First-principles data

r2SCAN+rVV10 predicts that K4Ru3Cl12 [R-3m] has a computed smallest direct band-gap energy E$_g$,dir of 0.70 eV.

hybrid DFT (HSE06) predicts that F$_6$IrLu [R-3] has a computed smallest direct band-gap energy E$_g$,dir of 4.68 eV.